* reaction CH2NH* → CH2* + NH* on Si/Ti-terminated C54-TiSi2(131) (axes a < b < c): r²SCAN+rVV10//rev-vdW-DF2 (remark: not checked against measurements) ΔE of reaction with adsorbates at infinite separation -1.16 eV
* an isolated pair of neutral He and Hg atoms, lowest electronic state found, relative to the separate atoms: scalar-relativistic r²SCAN (remark: not checked against measurements) energy relative to the separated atoms at R = 2.4 Å 0.268 eV, energy relative to the separated atoms at R = 2.6 Å 0.144 eV, energy relative to the separated atoms at R = 2.8 Å 0.077 eV, energy relative to the separated atoms at R = 3 Å 0.040 eV